Calculated properties

| crystal | space group | system | theory | remark | result |
|---|---|---|---|---|---|
| Ag2 Se1 Sr1 Te1 | No. 156 | neutral Sr vacancy (V_Sr), 30-atom cell, from the pure elements | DFT-LDA | doubtful: it includes the strain energy of another functional's geometry | E_form 5.19 eV |
| Cu4 Hf1 Zn4 | No. 139 | (100) slab, 16.8 Å film | HSE06 hybrid DFT | - | vacuum work function 4.60 eV |
| P3 Sb1 | No. 146 | - | DFT (PBEsol) | - | elastic stiffness constant C44 39.09 GPa; VRH Poisson's ratio 0.303; longitudinal sound velocity vl (polycrystalline) 3.916 km/s; aggregate shear-wave velocity VS 2.081 km/s; θD from elastic constants 248.6 K |
| Mo1 W2 | No. 139 | (001) slab, 9.4 Å film | DFT (PBEsol) | - | DOS within ~0.2 eV of EF 1.049 states/eV per atom |
| Ge1 Si1 Sn2 | No. 6 | (010) slab, 14.8 Å film, hydrogen-capped | r2SCAN meta-GGA | - | excess energy per unit surface area vs. the bulk and free H2 molecules 0.253 J m⁻² |
| AgIn2Te3I | Cm | - | HSE06 hybrid DFT | - | calculated lowest direct bandgap 1.258 eV |
| Br3 In1 Mg1 | No. 62 | (010) slab, 5.9 Å film | HSE06 hybrid DFT | - | surface energy 0.13 J m⁻² |
| Au1 Ir5 Zn6 | No. 71 | neutral Au antisite on the Ir site (Au_Ir) (site 1 of 3), 24-atom cell | r²SCAN+SOC | - | DOS within ~0.4 eV of EF 0.385 states/eV per atom |
| Co1 Hf2 Zr1 | No. 36 | - | r2SCAN meta-GGA | - | calculated band gap 0.00 eV |
| Ag1 In2 Sr1 | No. 166 | (11-20) slab, 7.0 Å film | r2SCAN meta-GGA | - | ⟨dNN⟩ 2.954 Å; film thickness (nucleus to nucleus) 4.952 Å; shortest interatomic contact 2.782 Å |
| Cd1 S3 Te1 Zn3 | No. 8 | (010) slab, 5.9 Å film | DFT (PBEsol) | - | calculated lowest direct bandgap 2.135 eV |
| K2NaCrH6 | Fm-3m | - | HSE06 hybrid DFT | - | net magnetic moment μ 0.30 μB/atom |
| Ba2 O6 Ru1 Ti1 | No. 123 | neutral Ti antisite on the Ba site (Ti_Ba), 30-atom cell | DFT-LDA | - | DOS within ~0.4 eV of EF 0.349 states/eV per atom; spin polarization near the Fermi level 3.57 %; total magnetization of the cell 1.111 μB; highest spin moment of any atom 0.513 μB |
| Cd1 Te4 Zn3 | No. 160 | neutral Cd antisite on the Te site (Cd_Te) (site 4 of 4), 32-atom cell, from the pure elements | r2SCAN meta-GGA | - | E_form 3.37 eV |
| Mg2 O8 Sr1 V2 | No. 160 | - | DFT (PBEsol) | - | volume per atom 12.3 Å^3/atom |
| Br6 Cd1 V2 | No. 12 | - | r²SCAN+D3(BJ) | - | highest spin moment of any atom 2.671 μB |